Calculations on ordered Cd0.6Zn0.4Se (#8) with Stillinger-Weber (force field) yield a GH of 30.49 GPa, a Hill-averaged Young's modulus of 78.02 GPa, a Poisson's ratio (Hill) of 0.280, a longitudinal acoustic velocity (polycrystalline average) of 4.220 km/s, a transverse wave speed cT in a polycrystalline solid of 2.334 km/s and a Debye characteristic temperature from elastic data of 262.7 K.
With r²SCANh, we obtain for ZnGeSbAs (#24) a volume per atom of 25.2 A^3/atom.
Calculations on the (001) surface of MoAl2 (Cmcm) (9.2 Å film) with r²SCAN yield an E_surf of 2.40 J m⁻².
With GGA-PBEsol, we obtain for Ir3InAl2 (#123) a density of states within about 0.4 eV of the Fermi energy of 0.250 states/eV per atom.
With r²SCAN, we obtain for La-site Pb (Pb_La) (site 1 of 2) in bixbyite La2O3 (1 in 16) a total spin magnetic moment of the cell of 1 μB and a maximum atom-resolved spin moment of 0.221 μB.
With optB86b-vdW, we obtain for Te-site S (S_Te) (6-fold site) in Sb8Te3 (#12) (1 in 9) (remark: doubtful) a density of states within about 0.4 eV of the Fermi energy of 0.195 states/eV per atom.
With r²SCAN, we obtain for Mg-site Cd (Cd_Mg) in Mg3RhPd2Ga3 (#189) (1 in 9) a substitution energy E_sub of 0.65 eV.
With GGA-PBEsol, we obtain for a (11-20)-oriented PdCo2NiGe2 surface (#156) (6.0 Å film) a magnetic moment of 0.27 μB/atom.
With PET-OMat-S (machine-learned potential), we obtain for CsK3Sc4Te8 (Imm2) an E_form of -1.25 eV/atom.
With HSE06, we obtain for a (110)-oriented Sc3Rh2Al surface (#123) (4.6 Å film) (remark: doubtful: it includes the strain energy of another functional's geometry) an E_surf of 1.52 J m⁻².
Calculations on SbPS4 (C2221) with r²SCAN yield a unit-cell edge length a of 6.899 Å, a lattice parameter b of 9.288 Å and a cell parameter along the c axis of 9.940 Å.
Calculations on a (100) slab of paratellurite (TeO2) (12.1 Å film) with LDA (remark: doubtful: it includes the strain energy of another functional's geometry) yield an E_surf of 0.64 J m⁻².